Computed values

| Crystal | Case | Functional | Magnetic moment [μB/atom] |
|---|---|---|---|
| Al1 Co2 Si1 | (110)-cut slab, thickness t ≈ 8 Å (ordered-cell indices), In substitution at the outermost Al sites | r2SCAN meta-GGA | 0.28 |